First-principles data

| compound | symmetry | theory | result |
|---|---|---|---|
| TaMo₄ | Fmmm | TPSS | density of states N(E) averaged over approximately E_F ± 0.2 eV 0.538 states/eV per atom |
| Mg₂Zn₃O₅ | Imm2 | SevenNet-0 (machine-learned potential) | V/N 12 Å³ per atom |